Calculated properties

Compound	Method	Remark	Result
AlBrCl2 adsorbed on Al-terminated Al3Ti(110)	rev-vdW-DF2	-	change in zero-point energy upon adsorption 0 eV; net adsorbate charge (Bader partitioning of the electron density) -1.22 e; adsorption-induced work function change at a coverage of one adsorbate per 1.4 nm² 0.56 eV; top harmonic vibrational frequency of the adsorbed species 355 1/cm
Al(CH3)2F/Mo(110)	rev-vdW-DF2	a pose with a barely broken bond is lower; some starts fell apart, so it may be short-lived	change in zero-point energy upon adsorption -0.01 eV; net adsorbate charge (Bader partitioning of the electron density) -0.25 e; adsorption-induced work function change at a coverage of one adsorbate per 1.12 nm² -0.17 eV; top harmonic vibrational frequency of the adsorbed species 3021 1/cm
CH3* on Al/Ni-terminated NiAl(110)	rev-vdW-DF2	-	change in zero-point energy upon adsorption 0.11 eV; net adsorbate charge (Bader partitioning of the electron density) -0.57 e; adsorption-induced work function change at a coverage of one adsorbate per 0.94 nm² -0.37 eV; top harmonic vibrational frequency of the adsorbed species 2883 1/cm
CH3CCH adsorbed on the Si-terminated C54 TiSi2(111) surface	rev-vdW-DF2	-	change in zero-point energy upon adsorption 0.08 eV; net adsorbate charge (Bader partitioning of the electron density) -1.56 e; adsorption-induced work function change at a coverage of one adsorbate per 1.36 nm² -0.24 eV; top harmonic vibrational frequency of the adsorbed species 3001 1/cm
HF/CoSi2(111) (Si-terminated)	rev-vdW-DF2	-	change in zero-point energy upon adsorption 0.03 eV; net adsorbate charge (Bader partitioning of the electron density) -0.09 e; adsorption-induced work function change at a coverage of one adsorbate per 1.12 nm² 0.58 eV; top harmonic vibrational frequency of the adsorbed species 3518 1/cm
adsorbed cyclo[CH2CH2CH2CH2CH2] on the Si-terminated NiSi2(111) surface	rev-vdW-DF2	-	change in zero-point energy upon adsorption 0 eV; net adsorbate charge (Bader partitioning of the electron density) -0.05 e; adsorption-induced work function change at a coverage of one adsorbate per 1.15 nm² -0.12 eV; top harmonic vibrational frequency of the adsorbed species 2995 1/cm
cyclo[CH2CH2CH2CH2CHCH] adsorbed on Si-terminated tetragonal MoSi2(112)	rev-vdW-DF2	-	change in zero-point energy upon adsorption 0.04 eV; net adsorbate charge (Bader partitioning of the electron density) -1.14 e; adsorption-induced work function change at a coverage of one adsorbate per 1.24 nm² -0.37 eV; top harmonic vibrational frequency of the adsorbed species 2965 1/cm
BF3 adsorbed on W(110)	rev-vdW-DF2	-	change in zero-point energy upon adsorption -0.02 eV; net adsorbate charge (Bader partitioning of the electron density) -0.83 e; adsorption-induced work function change at a coverage of one adsorbate per 1.14 nm² 0.14 eV; top harmonic vibrational frequency of the adsorbed species 1024 1/cm